Simulation summary

Crystal & Space group & measured & Functional & Result \\
\hline
Na3AlP2 & Ibam & - & r²SCAN shifted to the HSE06 gap & refractive index n along [100] at λ = 589 nm 2.74; RI at 589 nm (along b) 2.77; refractive index n$_{c}$ at 589 nm 2.87 \\
C$_{16}$H$_{12}$N$_{8}$PdPtS$_{4}$ & C2/m, monoclinic & - & r²SCAN+rVV10 shifted to the HSE06 gap & RI at 589 nm (along b) 1.90; refractive index n at 28° from [100] (λ = 589 nm) 2.33; n at 589 nm along the indicatrix axis 25° from the crystallographic c axis 2.51 \\
I$_{2}$LaNpO$_{2}$ & P4mm, tetragonal & - & r²SCAN+rVV10 shifted to the HSE06 gap & index of refraction at 589 nm for light polarized perpendicular to the c-axis 2.21; refractive index n$_{c}$ at 589 nm 2.09 \\
Cs$_{3}$ScU$_{2}$Te$_{6}$ (cesium scandium uranium telluride) & C2/m, monoclinic & - & r²SCAN+rVV10 shifted to the HSE06 gap & RI at 589 nm (along b) 2.26; refractive index n along [100] at λ = 589 nm 2.27; RI (λ = 589 nm, ⊥ ab plane) 2.42 \\
ordered Sr$_{0.5}$Ca$_{0.5}$RuO$_{4}$ & P-3m1, trigonal & - & r²SCAN shifted to the HSE06 gap & index of refraction at 589 nm for light polarized perpendicular to the c-axis 2.12; refractive index n$_{c}$ at 589 nm 2.04 \\
Cs$_{2}$KP (cesium potassium phosphide) & P6$_{3}$/mmc, hexagonal & - & r²SCAN+rVV10 shifted to the HSE06 gap & index of refraction at 589 nm for light polarized perpendicular to the c-axis 2.46; refractive index n$_{c}$ at 589 nm 3.24 \\
Rb$_{4}$FeS$_{4}$ (rubidium iron sulfide) & P4$_{2}$/nmc, tetragonal & - & r²SCAN+rVV10 shifted to the HSE06 gap & index of refraction at 589 nm for light polarized perpendicular to the c-axis 2.05; refractive index n$_{c}$ at 589 nm 1.93 \\
beta-F$_{4}$Zr & - & refractive index = 1.59 (monoclinic, at 589 nm, single value) & r²SCAN shifted to the HSE06 gap & refractive index n at 55° from [100] (λ = 589 nm) 1.58; RI at 589 nm (along b) 1.62; n at 589 nm along the indicatrix axis 19° from the crystallographic c axis 1.63 \\
Y6IrO12 & R-3 & - & r²SCAN shifted to the HSE06 gap & index of refraction at 589 nm for light polarized perpendicular to the c-axis 2.42; refractive index n$_{c}$ at 589 nm 2.43 \\
C$_{3}$O$_{3}$Rb & C2/m, monoclinic & - & r²SCAN shifted to the HSE06 gap & RI at 589 nm (along b) 3.56; n at 589 nm along the indicatrix axis 24° from the crystallographic c axis 1.59; refractive index n at 32° from [100] (λ = 589 nm) 2.12 \\
F$_{2}$FrH$_{4}$N & Pnma, orthorhombic & - & r²SCAN shifted to the HSE06 gap & refractive index n along [100] at λ = 589 nm 1.50; RI at 589 nm (along b) 1.51; refractive index n$_{c}$ at 589 nm 1.51 \\
Na$_{2}$MgMoO$_{4}$ (sodium magnesium molybdenum oxide) & P2/m, monoclinic & - & r²SCAN+U shifted to the HSE06 gap & refractive index n at 47° from [100] (λ = 589 nm) 1.79; n at 589 nm along the indicatrix axis 29° from the crystallographic c axis 1.97; RI at 589 nm (along b) 2.02 \\
La$_3$AsS$_5$Br$_2$ & Cc & - & r²SCAN+rVV10 shifted to the HSE06 gap & refractive index at 589 nm approximately along c* 2.55; RI at 589 nm (along b) 2.56; refractive index n at 4° from [100] (λ = 589 nm) 2.60 \\
Ba$_{3}$PrInS$_{6}$ (barium praseodymium indium sulfide) & R-3c, rhombohedral & - & r²SCAN+rVV10 shifted to the HSE06 gap & index of refraction at 589 nm for light polarized perpendicular to the c-axis 2.42; refractive index n$_{c}$ at 589 nm 2.55 \\
ordered MgTe$_{0.75}$Se$_{0.25}$ & P-4m2, tetragonal & - & r²SCAN+rVV10 shifted to the HSE06 gap & index of refraction at 589 nm for light polarized perpendicular to the c-axis 2.35; refractive index n$_{c}$ at 589 nm 2.37 \\
TlFe3(CO3)4 & C2 & - & r²SCAN+U shifted to the HSE06 gap & refractive index n at 29° from [100] (λ = 589 nm) 1.77; n at 589 nm along the indicatrix axis 11° from the crystallographic c axis 2.03; RI at 589 nm (along b) 2.32 \\
Li$_{4}$CaAs$_{2}$ (lithium calcium arsenide) & R-3m, rhombohedral & - & r²SCAN shifted to the HSE06 gap & index of refraction at 589 nm for light polarized perpendicular to the c-axis 3.03; refractive index n$_{c}$ at 589 nm 3.29 \\
C15H13ClN2S & P-1 & - & r²SCAN+rVV10 shifted to the HSE06 gap & n at 589 nm along the indicatrix axis 3° from the crystallographic c axis 1.60; n(589 nm) at 33° from the b axis 1.95; refractive index n at 33° from [100] (λ = 589 nm) 2.23 \\
PbTiO3 & C2/m & PbTiO3 (tetragonal, P4mm): refractive index = 2.5715 (in the basal plane, 293 K) & r²SCAN+rVV10 shifted to the HSE06 gap & RI at 589 nm (along b) 2.45; refractive index n at 42° from [100] (λ = 589 nm) 2.46; n at 589 nm along the indicatrix axis 33° from the crystallographic c axis 2.71 \\
Ca$_{2}$Ti$_{3}$O$_{8}$ (calcium titanium oxide) & C2/m, monoclinic & - & r²SCAN shifted to the HSE06 gap & refractive index n at 6° from [100] (λ = 589 nm) 2.03; RI at 589 nm (along b) 2.17; refractive index at 589 nm approximately along c* 2.17 \\
Ag$_{2}$BeBr$_{4}$ (silver beryllium bromide) & I-42m, tetragonal & - & r²SCAN+rVV10 shifted to the HSE06 gap & index of refraction at 589 nm for light polarized perpendicular to the c-axis 1.93; refractive index n$_{c}$ at 589 nm 1.95 \\
MnZrS$_{4}$ (manganese zirconium sulfide) & P2/m, monoclinic & - & r²SCAN+rVV10 shifted to the HSE06 gap & refractive index n at 43° from [100] (λ = 589 nm) 3.49; n at 589 nm along the indicatrix axis 42° from the crystallographic c axis 3.69; RI at 589 nm (along b) 4.36 \\
O$_{4}$PSn & P2$_{1}$/c, monoclinic & - & r²SCAN shifted to the HSE06 gap & n at 589 nm along the indicatrix axis 26° from the crystallographic c axis 1.79; refractive index n at 53° from [100] (λ = 589 nm) 1.81; RI at 589 nm (along b) 1.83 \\
RbMnAsO & Pmc21 & - & r²SCAN shifted to the HSE06 gap & refractive index n along [100] at λ = 589 nm 2.19; RI at 589 nm (along b) 2.65; refractive index n$_{c}$ at 589 nm 1.99 \\